DFT results

crystal; system; method; remark; result
H-passivated Si(110); reaction GaCH3(g) + H* → GaH(CH3)* (insertion in a surface bond) at a surface Si atom, in-plane supercell area of 1.25 nm²; r2SCAN+rVV10; -; "TS bond length of the new Ga-Si bond 2.36 angstrom; TS bond length of the new Ga-H bond 1.83 angstrom; TS bond length of the scissile Si-H bond 1.84 angstrom"
gaseous Ta(NH2); name: amidotantalum; binary-encounter-Bethe (BEB) theory on Hartree-Fock orbitals with an ωB97M-V threshold; "not checked against measurements; its ionization threshold is unsure; Hartree-Fock's electronic state may differ from DFT's"; "peak value of the total electron ionisation cross-section Q_ion 9.13 Å²; electron energy at the ionization cross section maximum 57 eV"